DFT results

Calculations on SrHgIn<sub>3</sub> (I4mm) with r2SCAN+D3(BJ)+SOC yield a density of states within about 0.2 eV of the Fermi level of 0.220 states/eV per atom.
With LAK, we obtain for Zr2InN (P63/mmc) (+6.75% shear strain between [0001] and [1-100]) a density of states within about 0.2 eV of the Fermi level of 0.406 states/eV per atom.
With r2SCAN+rVV10, we obtain for Ni4InSn2Sb (I4/mmm) a density of states within about 0.2 eV of the Fermi level of 0.615 states/eV per atom.
With rev-vdW-DF2, we obtain for Zr<sub>3</sub>SSe<sub>3</sub>Te<sub>2</sub> (P3m1) ((0001) in-plane biaxial strain of +2.4%) a density of states within about 0.2 eV of the Fermi level of 0.211 states/eV per atom, an energy relative to the unstrained cell of 10.12 meV/atom and a mean in-plane stress, positive in tension of 2.507 GPa.
With r2SCAN meta-GGA, we obtain for Cu<sub>2</sub>ZnVS<sub>4</sub> (I-4) a density of states within about 0.2 eV of the Fermi level of 0.313 states/eV per atom, a spin polarisation near the Fermi level of 99.97 % and a largest spin moment on one atom of 1.354 μB.
With MVS, we obtain for CdGe<sub>3</sub>C<sub>2</sub> (P3m1) a density of states within about 0.2 eV of the Fermi level of 0.293 states/eV per atom.
Calculations on FePt<sub>5</sub> (C2/m) ((100) in-plane biaxial strain of +2%) with MS-PBEl yield a density of states within about 0.2 eV of the Fermi level of 1.019 states/eV per atom, a spin polarisation near the Fermi level of -7.06 % and a largest spin moment on one atom of 3.382 μB.
With OFR2, we obtain for Yb<sub>2</sub>Sc<sub>2</sub>O (P4/mmm) (at 8 gigapascals) a density of states within about 0.2 eV of the Fermi level of 1.182 states/eV per atom.
Calculations on MoPd (Pmma) with r2SCAN meta-GGA yield a density of states within about 0.2 eV of the Fermi level of 0.758 states/eV per atom and a mean Fermi velocity of 3.862 10⁵ m/s.
Calculations on Sn₃Pd₂U (P6/mmm, No. 191) with WC (remark: not the ground state) yield a density of states within about 0.2 eV of the Fermi level of 1.380 states/eV per atom, a spin polarisation near the Fermi level of 66.66 % and a largest spin moment on one atom of 2.566 μB.
With GGA-PBEsol, we obtain for h-TiAl<sub>2</sub> (at 1.5 gigapascals) a density of states within about 0.2 eV of the Fermi level of 0.439 states/eV per atom.
With r2SCAN meta-GGA, we obtain for MnP-type NiGe (sheared by +1.5% between the [010] and [100] axes) a density of states within about 0.2 eV of the Fermi level of 0.302 states/eV per atom, an energy relative to the unstrained cell of 1.107 meV/atom and a shear stress of 1.767 GPa.
Calculations on In<sub>3</sub>Al<sub>2</sub>N<sub>4</sub>As (Imm2) ((001) in-plane biaxial strain of -0.8%) with r2SCAN meta-GGA yield a density of states within about 0.2 eV of the Fermi level of 0.079 states/eV per atom, an energy relative to the unstrained cell of 1.069 meV/atom and a mean in-plane stress, positive in tension of -1.282 GPa.
With DFT-LDA, we obtain for MgZnSn (P6<sub>3</sub>/mmc) a density of states within about 0.2 eV of the Fermi level of 0.317 states/eV per atom.
Calculations on BaNiPb2 (Cmcm) (+0.5% uniaxial strain along [100]) with HSE03 yield a density of states within about 0.2 eV of the Fermi level of 0.548 states/eV per atom, an energy relative to the unstrained cell of 0.129 meV/atom and a uniaxial stress, positive in tension of 0.258 GPa.
With GGA-PBEsol, we obtain for Hf<sub>5</sub>Fe (C2/m) a density of states within about 0.2 eV of the Fermi level of 1.075 states/eV per atom.